At the LDA level, AgMnS₂ (P6₃/mmc) shows a magnetic moment of 0.51 μB per atom.

At the HSE06 level, ordered CoSi₀.₅Ge₀.₅ (P2₁) shows a calculated band gap of 0.00 eV.